Computed values

Formula  Space group  Method  Mean free path of electrons at 300 K [nm]
tetragonal YbRh2P2  I4/mmm, tetragonal  phonons alone in PBEsol, at 300 K  8.1
orthorhombic KBa2Ge2Cl  Cmmm, orthorhombic  phonons alone in PBEsol, at 300 K  11.8
K2Cd2SnP  P4/nmm  phonons alone in PBEsol, at 300 K  10.8
rhombohedral Pt2CuAg  R-3m, rhombohedral  phonons alone in PBEsol, at 300 K  26.7
NaCl-type scandium monoselenide  -  phonons alone in PBEsol, at 300 K  2.3
hexagonal Ti2CSe  P63/mmc, hexagonal  phonons alone in PBEsol, at 300 K  18.3
antiperovskite La3InN  -  phonons alone in r²SCAN, at 300 K  6.8
cubic Ir2BeGa  Fm-3m, cubic  phonons alone in PBEsol, at 300 K  38.7